DFT results

crystal	space group	case	method	mean distance to the nearest neighbour [Å]	shortest distance from O to its first shell of neighbours [Å]	longest distance from O to its first shell of neighbours [Å]
lead oxalate	C2/c	(010) plane strained biaxially by +1.6%, remaining dimensions unchanged	r2SCAN+rVV10	1.427	1.255	1.270